Computed values

## gas-phase ligand exchange Pt(MeCp)Me3 + BCl3 = Pt(MeCp)Me2Cl + BCl2CH3
ωB97X-D3(BJ) results
reaction entropy ΔSr (298 K, 1 bar): 11.9 J/(mol K)

## the gas-phase oxidative addition Ru(CO)4 + PH3 → RuH(PH2)(CO)4
ωB97X-D3(BJ) results
reaction entropy ΔSr (298 K, 1 bar): -152.7 J/(mol K)
ZPE correction to ΔH_rxn: 9.2 kJ/mol

## gas-phase oxidative addition Mo(EtCp)2 + HI → MoH(EtCp)2I
ωB97X-D3(BJ) results
reaction entropy ΔSr (298 K, 1 bar): -174.7 J/(mol K)
ZPE correction to ΔH_rxn: 19.8 kJ/mol

## homogeneous gas reaction in which In(CH3)3 and SnCl4 swap ligands to yield In(CH3)2Cl and Sn(CH3)Cl3
ωB97X-D3(BJ) results
reaction entropy ΔSr (298 K, 1 bar): 6.2 J/(mol K)
ZPE correction to ΔH_rxn: 5.0 kJ/mol

## gas-phase reaction SiCl3(CH2CH2CH3) + SiH(OSiH3)3 → SiHCl2(CH2CH2CH3) + SiCl(OSiH3)3, second reactant: a molecular model of a hydride; surface modeled: silica
ωB97X-D3(BJ) results
reaction entropy ΔSr (298 K, 1 bar): 13.7 J/(mol K)

## reaction of PtF6 with HCOOH to form Pt(HCOO)F5 and HF in the gas phase
ωB97X-D3(BJ) results
reaction entropy ΔSr (298 K, 1 bar): -2.8 J/(mol K)
ZPE correction to ΔH_rxn: -10.6 kJ/mol

## reaction of InCl3 with CH3OH to form In(CH3O)Cl2 and HCl in the gas phase
ωB97X-D3(BJ) results
reaction entropy ΔSr (298 K, 1 bar): -0.5 J/(mol K)

## reaction of ZrCl4 with HBr to form ZrBrCl3 and HCl in the gas phase
ωB97X-D3(BJ) results
reaction entropy ΔSr (298 K, 1 bar): 8.7 J/(mol K)
ZPE correction to ΔH_rxn: 0.8 kJ/mol

## homogeneous gas reaction in which MoO2(C2H5)Br and Zn(C2H5)2 swap ligands to yield MoO2(C2H5)2 and Zn(C2H5)Br
ωB97X-D3(BJ) results
reaction entropy ΔSr (298 K, 1 bar): -12.1 J/(mol K)
ZPE correction to ΔH_rxn: 0.2 kJ/mol

## the gas-phase oxidative addition Rh(Me-amd)(CO) + SiH2Cl2 → RhH(Me-amd)(SiHCl2)(CO), Me-amd: N,N'-dimethylacetamidinate
ωB97X-D3(BJ) results
reaction entropy ΔSr (298 K, 1 bar): -190.0 J/(mol K)
ZPE correction to ΔH_rxn: 4.9 kJ/mol

## the gas-phase abstraction SiH(N(CH3)2)3 + CH3 → Si(N(CH3)2)3 + CH4
ωB97X-D3(BJ) results
reaction entropy ΔSr (298 K, 1 bar): 11.2 J/(mol K)
ZPE correction to ΔH_rxn: 14.3 kJ/mol

## the gas-phase ligand exchange Zn(C2H5)2 + Al(N(CH3)2)3 → Zn(N(CH3)2)(C2H5) + Al(N(CH3)2)2(C2H5)
ωB97X-D3(BJ) results
reaction entropy ΔSr (298 K, 1 bar): 27.2 J/(mol K)
ZPE correction to ΔH_rxn: -1.2 kJ/mol